First-principles data

compound & space group & case & theory & remark & result \\
\hline
2H-MoS$_2$ (P63/mmc) substitutionally doped with chlorine to 7.7×10²⁰ cm⁻³ (2.08% of the sulfur sites) & - & bulk layered crystal, periodic array of neutral dopants, at the undoped r2SCAN+rVV10 lattice, site symmetry m, no spin-orbit coupling & HSE06 on r2SCAN+rVV10 geometries & not checked against measurements; another form is close in energy, and other methods may prefer it & shift of the lowest majority-spin component of the split CBM relative to the undoped CBM -0.029 eV; spectral weight of the lowest CBM-derived majority-spin level 79 %; doping-induced shift of the second-lowest sublevel of the split conduction band edge (majority spin) 0.253 eV; percentage spectral weight of the second-lowest split CBM level, majority-spin channel 9 % \\
diamond cubic silicon & No. 227 & defect pair of interstitial chlorine and substitutional selenium (Cl$_\text{i}$–Se$_\text{Si}$), in its lowest form at each charge & HSE & - & change in defect formation energy at -1.5% volumetric strain under hydrostatic deformation, charge state 0 194 meV; change in defect formation energy at +1.5% volumetric strain under hydrostatic deformation, charge state 0 -192 meV; change in defect formation energy at -1% strain under uniaxial stress along [110] for charge state 0, most favorable orientation -30 meV \\